Simulation summary

LDA run on Zr2PdAl (P4/mmm), (110) surface, 10.6 Å film finished: electronic density of states near the Fermi level (within about 0.2 eV) = 0.840 states/eV per atom
LDA run on MgGa2, (0001) film, about 10 Å thick, with Al for the outermost Ga (remark: doubtful) finished: electronic density of states near the Fermi level (within about 0.2 eV) = 0.450 states/eV per atom
r2SCAN+rVV10 run on Hf4FeSi (P4/mcc), (101) surface, 4.1 Å film finished: electronic density of states near the Fermi level (within about 0.2 eV) = 0.959 states/eV per atom
HSE06 run on TaRu3 (R-3m), (0001) surface, 15.4 Å film finished: electronic density of states near the Fermi level (within about 0.2 eV) = 0.727 states/eV per atom
r2SCAN run on Ti4Mo (P21/m) finished: electronic density of states near the Fermi level (within about 0.2 eV) = 1.174 states/eV per atom
optB86b-vdW run on Mn2Pd3Au6 (C2/m), (100) surface, 8.6 Å film finished: electronic density of states near the Fermi level (within about 0.2 eV) = 0.428 states/eV per atom, spin polarization near the Fermi level = -20.67 %, largest single-site spin moment (m_max) = 4.064 μ_B
HSE12 run on Hf2AlC MAX phase (P63/mmc), (11-20) surface, 4.9 Å film finished: electronic density of states near the Fermi level (within about 0.2 eV) = 0.399 states/eV per atom
HSE06 run on Cu5Al4 (I4/mmm), (110) surface, 22.2 Å film (remark: doubtful) finished: electronic density of states near the Fermi level (within about 0.2 eV) = 0.244 states/eV per atom
r2SCAN+SOC run on Y7Pd2S2 (Imm2), (010) surface, 14.9 Å film finished: electronic density of states near the Fermi level (within about 0.2 eV) = 1.042 states/eV per atom
vdW-DF3-opt1 run on RbPdF6 (R-3m), (11-20) surface, 3.9 Å film finished: electronic density of states near the Fermi level (within about 0.2 eV) = 1.738 states/eV per atom
HSE06 run on Au3Cu (I4/mmm) (remark: doubtful) finished: electronic density of states near the Fermi level (within about 0.2 eV) = 0.204 states/eV per atom
PBEsol run on Ba4In2O (I41/amd), (001) surface, 15.2 Å film finished: electronic density of states near the Fermi level (within about 0.2 eV) = 1.059 states/eV per atom